DFT results

Formula & System & Theory & Remark & Isotropic ¹⁷O hyperfine coupling [MHz] & Principal ¹⁷O hyperfine value (smallest in size) [MHz] & Principal ¹⁷O hyperfine value (middle in size) [MHz] & Principal ¹⁷O hyperfine value (largest in size) [MHz] \\
\hline
reduced-density amorphous InGaZnO$_{4}$ (ρ = 5.24 g cm⁻³) & O atom (neighbours Ga at 1.91 Å (which has 4 O), Zn at 2.04 Å (4 O), In at 2.19 Å (6 O), In at 2.34 Å (4 O); 2.81 Å from the defect) at an O vacancy (charge +1; the missing O was bonded to 1 In, 1 Ga and 2 Zn; nearest metals In at 1.9 Å, Zn at 2.3 Å, Zn at 2.4 Å, Ga at 2.7 Å and Zn at 3.6 Å) & r2SCAN meta-GGA & not checked against measurements; a learned potential made the glass; this form is never the stable one in HSE06 & -102 & -93.0 & -93.0 & -119 \\